Computed values

Q: What does PET-OMAD-S (machine-learned potential) give for cubic Ga3BN4 (No. 215)?
A: The bulk modulus K is 220 GPa.

Task: estimate the SevenNet-0+D3(BJ) (machine-learned potential) result for tetragonal ZrBaN2 (No. 122).
Answer: bulk modulus K 67 GPa